Simulation summary

crystal & symmetry & system & method & remark & result \\
\hline
Pt$_2$NI & P$\bar{4}$m2, No. 115 & - & optB88-vdW & - & density of states within about 0.2 eV of the Fermi level 0.439 states/eV per atom; mean Fermi velocity 2.536 10⁵ m/s \\
MoWCr$_2$N$_4$ & Cm, No. 8 & - & RPBE & - & density of states within about 0.2 eV of the Fermi level 0.629 states/eV per atom \\
Laves phase Bi$_2$K & - & under biaxial strain of +1.2% in the (001) plane & rSCAN & doubtful & density of states within about 0.2 eV of the Fermi level 0.594 states/eV per atom \\
AlB2-type NbB$_2$ & P6/mmm, No. 191 & uniaxially strained by +1.5% along [1$\bar{1}$00] & RPBE & - & density of states within about 0.2 eV of the Fermi level 0.348 states/eV per atom; mean Fermi velocity 7.902 10⁵ m/s; energy relative to the unstrained cell 3.407 meV/atom; uniaxial stress, positive in tension 7.260 GPa \\
TaSi$_3$C$_4$ & P3m1, No. 156 & - & TPSS & - & density of states within about 0.2 eV of the Fermi level 0.294 states/eV per atom \\
Sc$_2$PCl & Fmmm, No. 69 & pressure: 6 GPa & AM05 & - & density of states within about 0.2 eV of the Fermi level 0.632 states/eV per atom \\
AlZnEuP$_2$ & P2$_1$/m, No. 11 & uniaxially strained by +1.5% along [010] & PBE & doubtful & density of states within about 0.2 eV of the Fermi level 0.304 states/eV per atom; spin polarisation near the Fermi level 18.86 %; energy relative to the unstrained cell 0.909 meV/atom \\
Zn$_3$CTe & Pmmm, No. 47 & pressure: 16 GPa & PW91 & - & density of states within about 0.2 eV of the Fermi level 0.194 states/eV per atom \\
Al$_2$NiNb & I$\bar{4}$m2, No. 119 & +1.5% shear, axes [110] and [001] & r2SCAN & - & density of states within about 0.2 eV of the Fermi level 0.822 states/eV per atom; mean Fermi velocity 3.078 10⁵ m/s; energy relative to the unstrained cell 0.485 meV/atom; shear stress 0.734 GPa \\
Fe3Co3Pb2C2 & Pmmm & +1% biaxial strain in the (100) plane & PBEsol & - & density of states within about 0.2 eV of the Fermi level 0.968 states/eV per atom; spin polarisation near the Fermi level -18.36 %; largest spin moment on one atom 1.606 μB; energy relative to the unstrained cell 1.481 meV/atom; mean in-plane stress, positive in tension 3.010 GPa \\
SnCu$_4$P$_4$ & P$\bar{4}$3m, No. 215 & - & PBE+D3(BJ) & - & density of states within about 0.2 eV of the Fermi level 0.481 states/eV per atom \\
Pt$_2$CoSi$_6$ & Immm, No. 71 & - & PBE & - & density of states within about 0.2 eV of the Fermi level 0.180 states/eV per atom \\